formula & symmetry & method & remark & result \\
\hline
orthorhombic In$_{3}$CdGeN$_{5}$ & #20 & an estimate of the branch point (r²SCAN) & - & E$_{BP}$ − E$_{VBM}$ 1.30 eV \\
Pm-3m MgAg(110) on P-3m1 MgCl2(0001) & - & r²SCAN+rVV10 & - & shortest interfacial contact distance 3.38 angstrom; interface dipole Δ 0.554 eV \\
tetragonal Pt$_{3}$Ge (101) deposited on hexagonal BeO (0001)B, coincidence cell 2 & - & r²SCAN+rVV10 & this method failed a lab check: work of separation & work of interfacial separation 1.43 J/m2 \\
tetragonal ZrAl$_{3}$ (001) deposited on cubic CaS (100) & - & r²SCAN+rVV10 & - & shortest interfacial contact distance 2.69 angstrom; interface dipole Δ 1.33 eV \\
cubic ScS (100) deposited on rhombohedral Sb (0001) & - & r²SCAN+rVV10 & - & work of interfacial separation 0.737 J/m2; shortest interfacial contact distance 3.05 angstrom; Φ(film) − Φ(substrate) -1.51 eV \\
cubic NiSi$_{2}$ (111) deposited on cubic DyH$_{2}$ (111) & - & r²SCAN+rVV10 & - & work of interfacial separation 2.96 J/m2; shortest interfacial contact distance 2.89 angstrom; Φ(film) − Φ(substrate) 1.48 eV \\
tetragonal Hf$_{3}$Te$_{2}$ (001) deposited on cubic AlAs (100) & - & r²SCAN+rVV10 & this method failed a lab check: work of separation & work of interfacial separation 0.352 J/m2 \\
monoclinic Ge$_{2}$Si$_{2}$O$_{7}$ & #15 & HSE06 hybrid DFT & - & calculated bandgap 6.07 eV \\
tetragonal RuO$_{2}$ (101) deposited on tetragonal Ir$_{3}$Si (101) & - & r²SCAN+rVV10 & - & work of interfacial separation 2.72 J/m2; shortest interfacial contact distance 1.68 angstrom; Φ(film) − Φ(substrate) 0.132 eV \\
Sc2Hf4Al3 & P63/mcm & GGA-PBEsol & the magnetic order is undecided & maximum local magnetic moment 0.07 μ_B; volume magnetization μ$_{0M}$ 0.03 T; abs(P(E$_{F}$)) 5 %; ferromagnetic stabilization energy relative to the lowest competing magnetic order 1 meV per magnetic atom \\
tetragonal Mn$_{3}$MgTbCa$_{2}$As$_{3}$O$_{3}$ & #129 & r2SCAN meta-GGA & 4f levels left out & calculated lowest direct bandgap 0.83 eV \\
cubic CuI (110) deposited on tetragonal TeO$_{2}$ (101) & - & r²SCAN+rVV10 & - & work of interfacial separation 0.206 J/m2; shortest interfacial contact distance 1.94 angstrom; interface dipole Δ 0.646 eV \\
interface of InAs with In$_{0.1875}$Al$_{0.5}$Ga$_{0.3125}$As$_{0.25}$Sb$_{0.75}$ on InP(001) & - & HSE06 + SOC & - & barrier height for electrons going from the first layer to the second layer 1.16 eV; barrier height for holes going from the first layer to the second layer -0.376 eV; calculated band gap E$_{g}$ of the first layer 0.319 eV; calculated band gap E$_{g}$ of the second layer 1.10 eV \\
cubic Ag (111) on top of cubic Gd$_{2}$Sn$_{2}$O$_{7}$ (110) & - & r²SCAN+rVV10 with HSE06 band edges & this method failed a lab check: a barrier's change between two metals on one substrate; 4f levels left out & n-SBH 1.74 eV; p-SBH 2.81 eV \\
Zn0.4375Cd0.5625Se/CdS on Zn0.4375Cd0.5625Se(001) & - & HSE06 + SOC & - & barrier height for electrons going from the first layer to the second layer -0.135 eV; barrier height for holes going from the first layer to the second layer 0.514 eV; calculated band gap E$_{g}$ of the first layer 1.69 eV; calculated band gap E$_{g}$ of the second layer 2.07 eV \\
cubic CaS (100) deposited on rhombohedral RbLuS$_{2}$ (10$\bar{1}$1), coincidence cell 3 & - & r²SCAN+rVV10 & - & work of interfacial separation 0.321 J/m2; shortest interfacial contact distance 2.93 angstrom; interface dipole Δ 1.19 eV \\
trigonal PdTe$_{2}$ (0001) on top of hexagonal MoTe$_{2}$ (0001), coincidence cell 2 & - & r²SCAN+rVV10 with HSE06 band edges & this method failed a lab check: a barrier's change between two metals on one substrate & n-SBH 0.659 eV; p-SBH 0.549 eV \\
cubic Fe (100) deposited on cubic NaI (100) & - & r²SCAN+rVV10 & this method failed a lab check: work of separation & work of interfacial separation 0.453 J/m2 \\
cubic BaF$_{2}$ (111) deposited on rhombohedral MnTiO$_{3}$ (0001) & - & r²SCAN+rVV10 & - & work of interfacial separation 0.663 J/m2; shortest interfacial contact distance 2.10 angstrom; interface dipole Δ -0.127 eV \\
Pm-3m TiRe(110) on Fm-3m SrO(100) & - & r²SCAN+rVV10 & - & shortest interfacial contact distance 1.98 angstrom; interface dipole Δ 3.59 eV \\
orthorhombic LaFeO$_{3}$ (100) grown on rhombohedral LaAlO$_{3}$ (10$\bar{1}$4) & - & r²SCAN+rVV10 with HSE06 band edges & - & barrier height for holes going from the film to the substrate 0.554 eV; barrier height for electrons going from the substrate to the film -1.03 eV \\
Te in Cu at 550 K & - & r2SCAN meta-GGA & - & ΔG$_{seg}$ at grain boundaries -0.985 eV; minimum segregation energy -1.24 eV; excess volume per solute atom 13.4 Å^3 \\
cubic LaPd$_{3}$ (110) deposited on cubic ZnS (110) & - & r²SCAN+rVV10 & this method failed a lab check: work of separation & work of interfacial separation 1.42 J/m2 \\
monolayer ZrSe3 on Pt(110) & - & r²SCAN+rVV10 & the sheet didn't stay whole & W$_{ad}$ (unrelaxed) 2.21 J/m2; sheet-to-surface distance 2.40 angstrom; contact work function 5.61 eV; ΔE$_{vac}$ on adding the sheet -0.617 eV \\
P-6m2 GaSe(0001) on P63/mmc MoS2(0001) & - & r²SCAN+rVV10 & - & work of interfacial separation 0.265 J/m2; shortest interfacial contact distance 3.54 angstrom; interface dipole Δ -0.0799 eV \\
vertical In2Se3-tet/PtSe$_{2}$ heterostructure of monolayers & - & HSE06 with r²SCAN's spin-orbit shift & - & calculated band gap E$_{g}$ of the bottom layer 1.74 eV; calculated band gap E$_{g}$ of the top layer 1.50 eV \\
vertical PbFI/ZrNBr heterostructure of monolayers & - & r²SCAN+rVV10 with HSE06 band edges & this method failed a lab check: barrier for holes & barrier height for holes going from the bottom layer to the top layer -0.0462 eV \\
tetragonal Ga$_{2}$In$_{4}$BeF$_{8}$ & #119 & r²SCAN+rVV10 & - & theoretical density 4.34 g/cm³; ΔE vs. competing phases 169 meV atom⁻¹; atomization energy per atom 3.95 eV/atom \\
cubic Na$_{3}$OCl (100) deposited on tetragonal Ca$_{4}$P$_{2}$O (001) & - & r²SCAN+rVV10 & - & work of interfacial separation 1.74 J/m2; shortest interfacial contact distance 2.17 angstrom; interface dipole Δ -0.417 eV \\
cubic CsF (110) grown on rhombohedral RbErS$_{2}$ (10$\bar{1}$4), coincidence cell 2 & - & r²SCAN+rVV10 with HSE06 band edges & 4f levels left out & barrier height for holes going from the film to the substrate -3.55 eV; barrier height for electrons going from the substrate to the film 0.637 eV \\
Fm-3m Pt(110) on Pbam PbZrO3(100) & - & r²SCAN+rVV10 & - & shortest interfacial contact distance 2.04 angstrom; interface dipole Δ 0.904 eV \\
P6/mmm MgB2(10-11) on F-43m ZnS(110) & - & r²SCAN+rVV10 & - & shortest interfacial contact distance 1.97 angstrom; interface dipole Δ -1.11 eV \\